Simulation summary

Formula, Space group, System, Method, Remark, Result, lab value
cubic K2AgAlCl6, "Fm-3m, No. 225", -, DFT (LDA), -, calculated bandgap 1.67 eV, -
orthorhombic InPtZn, "Imma, No. 74", +1.2% uniaxial deformation along [001], LDA (VWN), -, average DOS within approximately ±0.2 eV of the Fermi level 0.331 states/eV per atom, -
WC-type MoN, -, +1.6% biaxial strain parallel to (0001), DFT-r2SCAN, -, average DOS within approximately ±0.2 eV of the Fermi level 0.545 states/eV per atom; ⟨v_F⟩ 6.238 10⁵ m/s; strain energy 10.26 meV atom⁻¹; direction-averaged in-plane stress σ_ip (positive for tension) 10.15 GPa, -
AgCu5Sn2, Pmm2, +0.8% biaxial strain in the (001) plane, PET-OMAD-S (machine-learned potential), -, strain energy 0.698 meV atom⁻¹; direction-averaged in-plane stress σ_ip (positive for tension) 0.930 GPa, -
Cd2STe, P-4m2, +1.5% biaxial strain in the (110) plane, DFT-r2SCAN, -, lowest optical phonon frequency at Γ (imaginary shown as negative) 42.40 cm^-1, -
NbWTe4, -, sheet, r2SCAN+SOC, -, average DOS within approximately ±0.2 eV of the Fermi level 0.586 states/eV per atom; mean in-plane stiffness (2D Young's modulus) 70.69 N/m, -
trigonal Pr2O3, "P-3m1, No. 164", +3% uniaxial deformation along [1-100], DFT-PBEsol, -, average DOS within approximately ±0.2 eV of the Fermi level 2.184 states/eV per atom; degree of spin polarisation around E_F 100 %; maximum local spin moment 1.861 μ_B; strain energy 4.108 meV atom⁻¹; axial stress under uniaxial loading (tensile positive) 3.226 GPa, -
monoclinic Ga4P3As, "Cm, No. 8", +1.5% uniaxial deformation along [010], SCAN, -, m_e* 0.11 mₑ, -
tetragonal AgSe3, "P4/mmm, No. 123", -, PBE+D3(BJ), -, calculated density 6.653 g/cm3; lattice parameter a 2.779 Å; c lattice constant 11.14 Å; mean distance d_avg of the 6 nearest atoms from the Ag site 2.704 Å, -
MnBiSbTe4, -, two-dimensional crystal, LDA (VWN), -, maximum local spin moment 4.211 μ_B, -
rutile SnO2, "P42/mnm, No. 136", -, DFT (LDA), -, formation energy per atom -2.06 eV atom⁻¹, formation enthalpy -138.8 kcal/mol (rutile)
orthorhombic InCuO, "Cmme, No. 67", -, DFT-PBE, -, average DOS within approximately ±0.4 eV of the Fermi level 0.162 states/eV per atom, -
orthorhombic Pb2BiNbO6, "Amm2, No. 38", -1% uniaxial deformation along [001], DFT-PBE, -, lattice parameter a 8.077 Å; cell length b 6.408 Å; c lattice constant 6.951 Å; calculated density 7.497 g/cm3; average nearest-neighbour interatomic distance 2.072 Å; shortest Nb nearest-neighbour distance 1.828 Å, -
B2 PtAl, -, -, EAM (force field), without LO-TO splitting, top zone-centre optical mode 199 cm^-1, -
tetragonal Ba2TiRuO6, "P4/mmm, No. 123", "(100) biaxial strain, ε_∥ = +1.5%, ε_⊥ = 0", rSCAN, -, average DOS within approximately ±0.2 eV of the Fermi level 0.426 states/eV per atom, -
trigonal W2Hf2S5Se3, "P3m1, No. 156", constrained to the W2Mo2S5Se3 lattice, PBE+D3(BJ), -, average nearest-neighbour interatomic distance 2.489 Å; mean distance d_avg of the 6 nearest atoms from the Hf site 2.581 Å, -
AgCrP2Se6, -, two-dimensional crystal, DFT-PBEsol, -, maximum local spin moment 2.680 μ_B, -
K2VGe3O9, P63/m, -, PBE+U, -, net magnetic moment μ 0.00 Bohr magnetons per atom, -
trigonal HfZrSnS6, "P3m1, No. 156", -1% biaxial strain parallel to (0001), PBE+D3(BJ), -, lattice parameter a 3.597 Å; c lattice constant 17.34 Å; calculated density 4.965 g/cm3; average nearest-neighbour interatomic distance 2.549 Å; shortest Zr nearest-neighbour distance 2.547 Å; longest Zr–neighbour distance in the first coordination sphere 2.548 Å, -
tetragonal CuSn3O4, "P4mm, No. 99", -, DFT-PBEsol, -, average DOS within approximately ±0.2 eV of the Fermi level 0.221 states/eV per atom, -
orthorhombic In2TeS, "Ama2, No. 40", -, DFT (LDA), -, ΔE vs. Fmmm order -13.21 meV atom⁻¹, -
orthorhombic NaYZr2O6, "Pmm2, No. 25", -, SevenNet-l3i5 (machine-learned potential), -, lowest optical phonon frequency at Γ (imaginary shown as negative) 29.63 cm^-1, -
orthorhombic MgHg2ZnSe4, "Pmm2, No. 25", constrained to the MgHg2ZnS4 lattice, DFT (LDA), -, calculated lowest direct band-gap energy E_dir 0.269 eV, -
cubic K3CrF6, "Fm-3m, No. 225", -, DFT-PBEsol, doubtful, m_e* 2.60 mₑ, -